First-principles data

Crystal  Space group  Method  Result
trigonal La2Pd6In  P-3m1  PBEsol+DMFT  calculated band gap 0.00 eV
triclinic C10H8Cl2F2N2Pt  P-1  r2SCAN+D3(BJ)  calculated smallest direct gap 2.631 eV